revPBE+D3 run on trigonal MgZnSe2 (space group P3m1), (11-20) surface, film thickness 10.4 Å finished: electron affinity = 3.6 eV
PW91 run on monoclinic Cu6AsPS8 (space group Pm) (remark: doubtful: the gap is so narrow that the bands may be crossed or inverted) finished: calculated band gap = 0.1 eV
optB86b-vdW run on tetragonal La2Pd2Cd (space group P4/mbm) finished: density of states within about 0.4 eV of the Fermi level = 0.647 states/eV per atom
DFT (r2SCAN) run on w-BN (space group P63mc), (11-20) surface, 7.7 Å film finished: electron affinity = 2.3 eV; vs measured: BN (cubic, F-43m): electron affinity -0.3 eV
r2SCAN+rVV10 run on Bi2Sb2SeTe5 (space group C2/m), sheet, 1 layer (remark: doubtful: it includes the strain energy of another functional's geometry) finished: formation energy = -0.2 eV per atom
DFT (PBE) run on orthorhombic TiVO4 (space group Cmmm) finished: density of states within about 0.2 eV of the Fermi level = 0.460 states/eV per atom, spin polarisation near the Fermi level = 99.82 %, largest spin moment on one atom = 1.061 μB
DFT (PBE) run on rock-salt TiN (space group Fm-3m), (110) surface, 8.9 Å film finished: work function = 3.1 eV; vs measured: TiN (Fm-3m): work function 4.5 eV
PET-OMAD-S+D3(BJ) (machine-learned potential) run on rhombohedral Sn3Se5S (space group R3) finished: lowest optical phonon at the zone centre (negative if imaginary) = 65.38 cm⁻¹
DFT (PBEsol) run on trigonal GaAl2P3 (space group P3m1), (11-20) surface, film thickness 7.7 Å finished: mean distance to the nearest neighbour = 2.333 Å, distance between the film's outermost nuclei = 6.223 Å, shortest distance between two atoms = 2.318 Å
r2SCAN+D4 run on rock-salt CdS (space group Fm-3m) finished: longitudinal speed of sound in a polycrystal = 4.766 km/s, transverse speed of sound in a polycrystal = 2.497 km/s, elastic Debye temperature = 305.7 K; vs measured: CdS (hexagonal, point group 6mm, P63mc): transverse speed of sound 1800 m/s, or 1.8 km/s (single crystal, shear mode); CdS (wurtzite, P63mc): longitudinal speed of sound 4.24 km/s, Debye temperature 219 K (0 K)
HSE03 run on chalcopyrite ZnSiAs2 (space group I-42d), (110) surface, 5.9 Å film finished: ionization energy = 5.5 eV
PET-MAD-S 1.6 (machine-learned potential) run on Na2Mg2SbAs (space group Pmma) finished: formation energy = -0.7 eV per atom